Crystal, Symmetry, Theory, Polycrystalline shear wave velocity [km s⁻¹], θ_D from the mean sound velocity [K]
Ba₃PbSbSe₂Br, Immm, PBEsol, 1.738, 175.2
ordered BeZn₀.₂₅Cd₀.₇₅Se₂, P1, MACE-MPA-0 (machine-learned potential), 2.374, 280.2